Simulation summary

formula	space group	case	theory	remark	result
GaAs	-	As monovacancy, in its lowest form at each charge	r²SCAN	-	(−/+) charge transition level above the VBM 0.55 eV; shift per unit pressure of the (+1/-1) defect level measured from the valence band edge, E$_T$ − E$_V$ -56 meV/GPa; d(E$_C$ − E$_T$)/dp, +1/-1 level 167 meV/GPa
4H-SiC	P63mc	Ag on C's site, on the 2b site with 4 Si neighbours at a mean 1.88 Å	HSE06	less sure for a partly filled d or f shell; the host's gap may be too narrow	(2+/3+) charge transition level above the VBM 1.10 eV; (2+/3+) charge transition level below the CBM 2.04 eV
CdI2-type HfS$_2$	-	Sc-for-Hf substitution	DD-RSH-CAM + a hydrogenic model with r²SCAN's band mass	less sure for a partly filled d or f shell; this method missed its lab check	(−/0) charge transition level above the VBM 0.03 eV; (−/0) charge transition level below the CBM 2.02 eV
monoclinic HfO2	P21/c	Mg on Hf's site, net spin 2 μB at charge +2 and 1 μB at charge +1	DD-r²SCAN	the same atoms are lower as another defect; the host itself traps this carrier about as well	(+/2+) charge transition level above the VBM 0.63 eV; (+/2+) charge transition level below the CBM 5.95 eV
N on Se's site in free-standing monolayer WSe2 (2H) under 2% biaxial tension	-	-	dielectric-dependent range-separated hybrid r²SCAN	such values missed their lab check	(0/+) charge transition level above the VBM 0.23 eV; (0/+) charge transition level below the CBM 2.06 eV; (+1/0) charge transition level relative to the vacuum level -5.62 eV; (−/0) charge transition level above the VBM 1.17 eV; (−/0) charge transition level below the CBM 1.11 eV; (0/-1) charge transition level relative to the vacuum level -4.67 eV
zinc-blende AlP	F-43m	interstitial N	DD-RSH-CAM	a lower state may be missing; a charge may not be stable; this method missed its lab check	(+/2+) charge transition level above the VBM 0.39 eV; (+/2+) charge transition level below the CBM 2.10 eV; (0/+) charge transition level above the VBM 0.59 eV; (0/+) charge transition level below the CBM 1.90 eV
isolated H adatom on an unsupported MoSi$_2$N$_4$ monolayer	-	-	HSE06	a shallow level, mostly set by the cell's size; depends on the cell's size; one charge is never the lowest in HSE06 (negative U); such values missed their lab check	(0/+) charge transition level above the VBM 1.86 eV; (0/+) charge transition level below the CBM 0.43 eV; (+1/0) charge transition level relative to the vacuum level -3.94 eV
rhombohedral ZnInGaO$_4$	R3m	interstitial Mg	r²SCAN with HSE06 band edges + a hydrogenic model with r²SCAN's band mass	a lower state may be missing; the host's gap may be too narrow	(+/2+) charge transition level above the VBM 2.92 eV; (+/2+) charge transition level below the CBM 0.11 eV; (0/+) charge transition level above the VBM 3.00 eV; (0/+) charge transition level below the CBM 0.03 eV
normal spinel MgAl$_2$O$_4$	-	Ge-for-Mg substitution	HSE06	the host's gap may be too narrow	(0/2+) charge transition level above the VBM 4.60 eV; (0/2+) charge transition level below the CBM 2.58 eV
theta-Al$_2$O$_3$	-	Al monovacancy, in its lowest form at each charge	r²SCAN	a doubtful state; not checked against measurements	(3−/2−) charge transition level above the VBM 1.69 eV; shift per unit pressure of the (-2/-3) defect level measured from the valence band edge, E$_T$ − E$_V$ 7 meV/GPa; d(E$_C$ − E$_T$)/dp, -2/-3 level 38 meV/GPa
alpha-GeTe	R3m	Na on Ge's site	r²SCAN+rVV10 with HSE06 band edges + a hydrogenic model with r²SCAN's band mass	spin-orbit coupling matters here, and is left out; this method missed its lab check	(−/0) charge transition level above the VBM 0.00 eV; (−/0) charge transition level below the CBM 0.72 eV
N_S–V_S complex with the vacancy across the layer in free-standing monolayer 2H-MoS$_2$	-	-	r²SCAN+rVV10	such values missed their lab check	(0/+) charge transition level above the VBM 0.53 eV; (0/+) charge transition level below the CBM 1.24 eV; (+1/0) charge transition level relative to the vacuum level -5.63 eV; (−/0) charge transition level above the VBM 1.45 eV; (−/0) charge transition level below the CBM 0.32 eV; (0/-1) charge transition level relative to the vacuum level -4.71 eV